Simulation summary

With rev-vdW-DF2, we obtain for CH$_3$NC(CH$_3$)(O)NCH$_3$* on Ru(10$\bar{1}$1) a net Bader charge on the adsorbate of -1.06 e, a work function change on adsorption (one adsorbate per 0.93 nm²) of -1.32 eV and a highest harmonic wavenumber of the adsorbate of 3051 cm-1.
With rev-vdW-DF2, we obtain for substitutional As at the Ni site 4.0 Å below the Ni/Si-terminated NiSi(111) surface (shortest axis b, longest axis c) (remark: this method missed its lab check on pure metals; metastable, as a structure with a displaced host atom lies over 1 eV lower) a substitution energy (As taken from gaseous AsH3 minus 3/2 H2, Ni returned to ferromagnetic solid Ni) of 2.44 eV.
Calculations on the gas-phase reaction SiH3I → SiH2I + H with a collision-limit estimate on ωB97M-V//PBE0-D3(BJ) with Lindemann falloff (remark: not checked against measurements) yield a log10 of an upper bound on the rate constant in s⁻¹ (300 °C, in 100 Pa of N2) of -20.1.
Calculations on a Zn atom (bonded to 4 O at 1.92 to 2.07 Å) (the highest in coupling of 3 such) in amorphous In-Ga-Zn oxide (In:Ga:Zn = 2:1:3) (defect-free, quenched sample 2) with r²SCAN (remark: such values missed their lab check; a learned potential made the glass) yield a quadrupole coupling C_Q of ⁶⁷Zn of 23.8 MHz and a field-gradient asymmetry η of 0.36.
Calculations on F⁻ production by DEA to gas-phase LaOF with LaO as the neutral fragment with ωB97M-V//ωB97X-D3(BJ) (remark: not checked against measurements) yield a thermochemical threshold energy at 0 K of 2.87 eV.
With r2SCAN on HSE06 geometries, we obtain for Sb incorporated on the Zn sublattice (Sb$_{Zn}$) in ZnO (charge +2, spin 1/2, about C3v symmetry, nucleus: Zn with 4 O at 1.93 to 2.08 Å, 3.35 Å from the atom with the most spin, mean of 6 alike) (remark: this charge is never the stable one; the isotropic part lacks core polarization) an isotropic ⁶⁷Zn hyperfine coupling a of 1.97 MHz and an axial ⁶⁷Zn hyperfine coupling b (A∥ = a + 2b) of 0.40 MHz.
Calculations on Nb$_3$In (Pm$\bar{3}$n, No. 223) (r²SCAN geometry) with PBEsol + Boltzmann transport with a constant relaxation time (remark: the same calculation in r2SCAN missed its lab check on Hall coefficients for a constant mean free path; the lattice has imaginary phonons at 295 K in one or more functionals; the mean Hall coefficient's sign depends on the scattering that is assumed) yield an ordinary weak-field Hall coefficient at 295 K (negative if electron-like) of 0.706 ×10⁻¹⁰ m³/C.
Calculations on gaseous SeO2(OH) (name: hydroxodioxoselenium) with binary-encounter-Bethe (BEB) theory on Hartree-Fock orbitals with an ωB97M-V threshold (remark: not checked against measurements; its ionization threshold is unsure) yield a total electron-impact ionization cross section at 100 eV of 6.94 Å², a total electron-impact ionization cross section at 200 eV of 6.01 Å², a total electron-impact ionization cross section at 500 eV of 3.77 Å² and a total electron-impact ionization cross section at 1000 eV of 2.34 Å².